| Compound | Space group | System | Functional | Remark | Result |
|---|---|---|---|---|---|
| RuMo5N6 | P-3m1 | - | PBE | - | formation enthalpy -0.2 eV atom⁻¹ |
| PtFeCo3Ni3 | P4mm | - | r2SCAN+rVV10 | - | volume 11 Å³/atom |
| W3MoSi8 | P2/m | under uniaxial strain of +0.8% in the [001] direction | PBEsol | - | maximum first-shell W–neighbour separation r_max 2.631 angstrom; average strain perpendicular to the loading direction -0.120 % |
| GeSi3O8 | C2 | (100)-plane biaxial strain: -1.6% | rigid-ion Morse (force field) | - | volume 14 Å³/atom |
| RuCuAg | I4mm | - | PET-OMAD-S (machine-learned potential) | without LO-TO splitting | highest phonon wavenumber at q = 0 (without LO–TO splitting) 225 1/cm |
| BaSnS3 | P63/mmc | - | HSE03 | - | calculated smallest direct gap 1.139 eV |
| TiSi2O6 | C2 | - | rigid-ion Morse (force field) | - | volume 14 Å³/atom |
| MgCd2MnS4 | Pm | - | PBE | - | electron band mass 0.16 m_0 |